Simulation summary

(110) surface of zinc blende (F-43m) ZnO, Δμ(H2O) of -1.5 eV w.r.t. an isolated water molecule at 0 K, minimum-energy termination located | r²SCAN+rVV10 (remark: not checked against measurements) | surface energy: 1.34 J/m² | water coverage: 0 H2O per nm²
Ta at the coincidence-site interface formed by Ru(0001) and WC-structure TaN(0001) with N termination, one solute atom per 1.01 nm², with TaN strained 2.2% and 2.2% to fit a 16:13 surface-cell match at 13.9° rotation | r²SCAN (remark: this method missed its lab check; an idealized interface, with no sites tried inside the TaN; the fracture surfaces are metastable) | Rice-Wang change in the work of separation per solute atom (negative if embrittling) (solute on the TaN fracture surface): 0.42 eV | change in the work of separation per area (solute on the TaN fracture surface): 0.07 J/m²
Si(100)-2×1 fully covered by Br-Si-Si-Br dimers, one impact of a neutral 25 eV Ar atom, 0° incidence, aimed 0.1 Å from the midpoint of the widest opening between the uppermost atoms, line of flight 1.90 Å from a Si atom lying 1.2 Å beneath the top and 0.15 Å from another Si atom lying 2.5 Å beneath the top, T_slab = 0 K, depths below the topmost host atom (negative above) | r²SCAN molecular dynamics (remark: one trajectory, not a mean) | distance from the projectile to its nearest atom (at 37.5 fs): 2.87 Å | distance from the projectile to its nearest atom (at 43.6 fs): 2.61 Å | distance from the projectile to its nearest atom (at 62.7 fs): 1.62 Å | distance from the projectile to its nearest atom (at 75.9 fs): 2.37 Å | distance from the projectile to its nearest atom (at 241.4 fs): 2.84 Å | distance from the projectile to its nearest atom (at 400 fs): 3.10 Å
first transition state in the aqueous oxidation of the Si-Si bond of Si(OH)2-Si on an edge of a ten-atom cage cut from silicon and capped with H, as on a (100) face (a cluster model of silicon) by H2O2 with HCl, 3 further explicit waters, etchant at 1 mol/L, its parts already together, multistep oxidation; at this point: Si-O forms and H transfer | B3LYP-D4/C-PCM | Si-Si distance (bond to the leaving group): 2.365 Å | magnitude of the imaginary frequency: 498 cm-1 | Si-O distance (forming bond): 1.937 Å | angle between the forming bond and the bond to the leaving group: 88 degrees
amorphous Ga-Zn-O with Ga:Zn = 1:1, O atom (bonded to 3 Ga; to 2 Ga without the defect; 2.61 Å from the defect) at interstitial H (charge -1; as H on metal; nearest metals Ga at 1.5 Å, Zn at 2.1 Å, Ga at 2.7 Å, Zn at 2.9 Å and Ga at 3.1 Å) | HSE06 on r²SCAN geometries (remark: such values missed their lab check; a learned potential made the glass; usually not the lowest form at this charge; the sign means little, as η is near 1) | quadrupole coupling C_Q of ¹⁷O: 3.42 MHz
an In vacancy near the interface of pseudomorphic In0.5Ga0.5As on InP(001), 0.8 Å into the InP from interface 1, at a site bonded to 2 As + 2 P | HSE (remark: one site in one model; one charge is only metastable; this method missed its lab check) | transition level above valence band of In0.5Ga0.5As (-2/-3): 0.61 eV | transition level below conduction band of In0.5Ga0.5As (-2/-3): -0.09 eV | transition level above valence band of InP (-2/-3): 1.07 eV | transition level below conduction band of InP (-2/-3): 0.25 eV
HBr on AlN(0001), top Al atoms three-quarters OH-terminated and one-quarter H₂O-terminated, molecularly adsorbed at 1.00 per nm² | RPBE-D3//r²SCAN+rVV10 (remark: not checked against measurements; the slab has an unscreened polarization field; the surface is metastable, as it has a lower form; at best metastable, as a reacted form is lower in r2SCAN+rVV10) | adsorption energy (negative if bound): -0.21 eV
inward diffusion of F at the Cu(111) surface, the most weakly bound atom of an adsorbed layer of 5.9 F atoms/nm² (3 per cell), with the others left on the surface, from its most stable site up to 2.15 Å deep to that 2.15 to 4.3 Å deep | BEEF-vdW on rescaled rev-vdW-DF2 geometries (remark: not checked against measurements; a host atom moved far off its site; metastable, as a structure with another adatom moved lies lower; the saddle leads to a state with a displaced host atom; not the effective barrier, as the route passes a lower minimum that would trap the atom) | energy of the saddle point relative to the starting site (without zero-point energy): 0.48 eV
AlTi₂N (space group P6₃/mmc), interstitial C (Cᵢ) diffusion, in its equilibrium configuration C kicks out a host N atom and occupies its site | r²SCAN (remark: not checked against measurements; the lowest interstitial has a host atom off its site, which may take a high barrier to reach; in the undisturbed crystal it would dissolve less, bind to vacancies more strongly and perhaps move faster; reaching this path from the most stable site may cost more) | migration barrier for diffusion within the (001) plane (without zero-point energy): 1.87 eV | migration barrier for diffusion within the (001) plane (with zero-point energy): 1.82 eV
sodium- and scandium-codoped wurtzite ZnO, with 8.33% and 8.33% of cation sites occupied, respectively, σ = 0, single SQS configuration, Zn₄₀Na₄Sc₄O₄₈ | r²SCAN+rVV10 | mean Bader charge of Zn: 1.28 e | mean Bader charge of Na: 0.86 e | mean Bader charge of Sc: 2.03 e | mean Bader charge of O: -1.31 e
diamond (C), Sn–C defect pair (Sn_{C}–Cᵢ), in the q = -2 charge state | r²SCAN (remark: such values missed their lab check; one k-point can split like atoms by about 0.3 eV) | initial-state C 1s binding-energy shift from the perfect crystal (one atom 1.1 Å from the defect's centre): -4.89 eV | initial-state C 1s binding-energy shift from the perfect crystal (one atom 1.2 Å from the defect's centre): -6.86 eV | initial-state C 1s binding-energy shift from the perfect crystal (one atom 1.3 Å from the defect's centre): -5.99 eV | initial-state C 1s binding-energy shift from the perfect crystal (mean over 2 atoms 2.1 Å from the defect's centre): -2.00 eV | initial-state C 1s binding-energy shift from the perfect crystal (mean over 2 atoms 2.2 Å from the defect's centre): -2.43 eV | initial-state C 1s binding-energy shift from the perfect crystal (mean over 2 atoms 2.6 Å from the defect's centre, the lower in value of 2 sorts there): -3.08 eV
GaN, As–Li defect pair (As_{N}–Li_{Ga}), charge -1, spin 1/2, about C3v symmetry, nucleus: Ga with 3 N at 1.93 to 1.95 Å and 1 As at 2.30 Å, 2.3 Å from the atom with the most spin, mean of 3 alike | HSE (remark: the isotropic part lacks core polarization) | principal ⁶⁹Ga hyperfine value (smallest in size): 8.56 MHz | principal ⁶⁹Ga hyperfine value (middle in size): -13.1 MHz | principal ⁶⁹Ga hyperfine value (largest in size): -13.3 MHz
amorphous SiO₂ slab bearing 4.1 OH per square nanometer of surface, band of the C-C stretch of CH3 bonded to C (mixed with the rock of CH3 bonded to C; one mode per cell) at the reacting site before the step O-H* + O-Ru(EtCp)* → (O)2Ru* + EtCpH (earlier: Ru(EtCp)(dmpd) binds at O-H and loses dmpd as Hdmpd; dmpd = 2,4-dimethylpentadienyl), supercell cross-section 1.5 nm² | GGA-PBEsol (remark: not checked against measurements; one small patch, and a learned potential made the glass; rough, from few k-points) | infrared intensity (per cell, summed over both in-plane directions): 20 km/mol
Al(CH₃)₂Cl* → Al(CH₃)Cl* + CH₃* step on a mixed Al/Ni-terminated NiAl(110) slab carrying 2.4 co-adsorbed acac per nm², 1.64 nm² cell, acac: acetylacetonate | r²SCAN+rVV10//rev-vdW-DF2 (remark: the same calculation in rev-vdW-DF2 missed its lab check on clean surfaces' barriers; the saddle has no imaginary mode on a rigid slab; the clean surface's cell may differ in width) | energy of the transition state less that on the clean surface, both relative to the gas: 0.30 eV
c-In₂O₃, Ge–Zn defect pair (Ge_{In}–Zn_{In}), charge +1, spin 1/2, on the In site with 6 O at a mean 2.18 Å and the In site with 6 O at a mean 2.19 Å, about C1 symmetry, nucleus: In with 6 O at 2.11 to 2.43 Å, 2.43 Å from the atom with the most spin | PBEsol on HSE06 geometries (remark: a lower, rearranged state exists; the isotropic part lacks core polarization) | isotropic ¹¹⁵In hyperfine coupling a: -107 MHz | axial ¹¹⁵In hyperfine coupling b (A∥ = a + 2b): 1.31 MHz
CH₃OH* → CH₃O* + H* on Ru(101̄5) precovered with 8.9 CO/nm², cell cross-section 1.35 nm^2 | r²SCAN+rVV10//rev-vdW-DF2 (remark: the same calculation in rev-vdW-DF2 missed its lab check on clean surfaces' barriers; the layer rearranges into a higher form than its reference, and a lower one may exist; the search may have missed a lower arrangement of the layer) | activation barrier from the adsorbed reactant: 0.74 eV | reverse activation barrier from the separately adsorbed products: 1.10 eV | energy of the transition state less that on the clean surface, both relative to the gas: 0.25 eV